DFT results

CaGa2B2O7 in Cmcm was studied in r2SCAN, where its bulk elastic modulus equals 97 GPa.